Computed values

| Crystal | Space group | Theory | ΔE_f [eV per atom] | lab value |
|---|---|---|---|---|
| I2PY2 | R-3m, No. 166 | r2SCAN+D4 | -1.77 | - |
| Cu2VO5 | P21/c | r2SCAN+U+rVV10 | -1.32 | - |
| ZnMn15O4F24 | Cm | r2SCAN+U | -2.75 | - |
| sulvanite-type copper vanadium selenide | - | r2SCAN+rVV10 | -0.55 | - |
| SiTe4Zn2 | I-4, No. 82 | r2SCAN+rVV10 | -0.32 | - |
| thortveitite-type calcium pyroarsenate | - | r2SCAN+rVV10 | -2.31 | - |
| CaInBr3 | Cmcm | r2SCAN+rVV10 | -1.68 | - |
| NaP2Sn2 | R-3m, No. 166 | vdW-DF3-opt2 | -0.25 | - |
| HN5Sc6 | C2/m, No. 12 | DFT (r2SCAN) | -1.92 | - |
| Ta2Te | P4/nmm, No. 129 | vdW-DF3-opt2 | -0.21 | - |
| Hf2Si | I4/mcm | DFT (r2SCAN) | -0.79 | formation enthalpy -188.3 kJ/mol |
| Ge4Ru2Sm3 | C2/m, No. 12 | DFT (r2SCAN) | -0.82 | - |
| zinc tetracyanoplatinate (ZnPt(CN)4) | P4_2/mcm, No. 132 | DFT (r2SCAN) | 0.09 | - |
| TiPd5Si | P4/mmm | DFT (r2SCAN) | -0.69 | - |
| LaNiSn2 | Cmcm | DFT (r2SCAN) | -0.70 | - |
| ScCu2In5 | Cmcm | DFT (r2SCAN) | -0.14 | - |
| Ge2N6Sr5 | P2_12_12_1, No. 19 | DFT (r2SCAN) | -0.79 | - |
| GaTcTi | P-3m1, No. 164 | DFT (r2SCAN) | -0.41 | - |
| Ba2Se4Si | P2_1/m, No. 11 | DFT (r2SCAN) | -1.71 | - |
| Ca3Ga3Zn2 | Cmcm, No. 63 | DFT (r2SCAN) | -0.48 | - |
| Na6Si2Se7 | C2/c | r2SCAN+rVV10 | -1.08 | - |
| S4Sc4Se | C2/m, No. 12 | r2SCAN+rVV10 | -2.15 | - |
| C6H4N2S4 | P21/c | r2SCAN+rVV10 | 0.21 | - |
| In2IrSr | Cmcm, No. 63 | DFT (r2SCAN) | -0.53 | - |